Crystal; Symmetry; Functional; Remark; ΔH_mix relative to V3W2 (I4/mmm) and V3Mo2 (I4/mmm) [meV per atom]
V3MoW; Cmcm, orthorhombic; optB88-vdW; doubtful: it includes the strain energy of another functional's geometry; 2.269